A neutral lutetium antisite on the strontium site (Lu(Sr)) in Sr2LuBiO6 [No. 12] (supercell size: 30 atoms) was studied in r²SCAN+D4, where its total spin magnetic moment of the cell equals 1 μ_B and its largest local magnetic moment (spin contribution) equals 0.151 μ_B.

A neutral W-on-Na antisite in KNaWO2F4 [P4/nmm] (36-atom cell) was studied in DFT (r2SCAN), where its total spin magnetic moment of the cell equals 3 μ_B and its largest local magnetic moment (spin contribution) equals 0.462 μ_B.

Within r²SCAN+rVV10, bromine on the sulfur site (Br(S)) (site 6 of 7) in a sheet of Hf5S7Se3 (1/14 substitution) (remark: doubtful) is found to have a total spin magnetic moment of the cell of 0.333 μ_B and a largest local magnetic moment (spin contribution) of 0.042 μ_B.

Within r²SCAN+D3(BJ), carbon on the nitrogen site (C(N)) in SbN2F5 [No. 71] (1/8 substitution) is found to have a total spin magnetic moment of the cell of 1 μ_B.

A neutral Mo-on-Se antisite (site 3 of 5) in Mo4S2Se5Te [P3m1] (36-atom cell) was studied in rev-vdW-DF2 (remark: doubtful: the moment doesn't fit the electron count, so bands are partly filled on this k-mesh), where its total spin magnetic moment of the cell equals 1.546 μ_B and its largest local magnetic moment (spin contribution) equals 0.746 μ_B.

Within vdW-DF2, a neutral Sr interstitial in SrMg2Ti2O7 [Imm2] (24-atom cell) (remark: doubtful) is found to have a total spin magnetic moment of the cell of 0.000 μ_B and a largest local magnetic moment (spin contribution) of 0.000 μ_B.

Within DFT (PBEsol), a neutral fluorine vacancy defect (Vac(F)) in YLuF6 [No. 225] (supercell size: 32 atoms) is found to have a total spin magnetic moment of the cell of 1 μ_B and a largest local magnetic moment (spin contribution) of 0.078 μ_B.

Within DFT (PBEsol), lead on the bismuth site (Pb(Bi)) in AmBi [No. 166] (1/14 substitution) is found to have a total spin magnetic moment of the cell of 0.000 μ_B and a largest local magnetic moment (spin contribution) of 6.330 μ_B.

Within DD-PBE0, zinc on the silver site (Zn(Ag)) (site 2 of 2) in Ag2PbSnCl6 [No. 146] (x_Zn = 25%) (remark: doubtful) is found to have a total spin magnetic moment of the cell of 0.500 μ_B and a largest local magnetic moment (spin contribution) of 0.075 μ_B.

Within BLYP, La substituting for Zr in ZrW2O8 [Pmn21] (1 in 4) is found to have a total spin magnetic moment of the cell of 1 μ_B and a largest local magnetic moment (spin contribution) of 0.206 μ_B.

A neutral arsenic vacancy defect (Vac(As)) (site 5 of 8) in In5Ga3As8 [No. 6] (supercell size: 32 atoms) was studied in DFT (LDA) (remark: doubtful), where its total spin magnetic moment of the cell equals 0.000 μ_B and its largest local magnetic moment (spin contribution) equals 0.000 μ_B.

Within DFT (PBEsol), a neutral Al vacancy (4-fold site) in Mg2InAl3O8 [C2/m] (28-atom cell) is found to have a total spin magnetic moment of the cell of 3.001 μ_B and a largest local magnetic moment (spin contribution) of 0.715 μ_B.